First-principles data

electron-induced heterolytic cleavage SiCl(NH2)3 → Si(NH2)3⁺ + Cl⁻ in the gas phase; B2GP-PLYP-D3(BJ)//ωB97X-D3(BJ) (remark: not checked against measurements); Eth (thermochemical, 0 K): 6.84 eV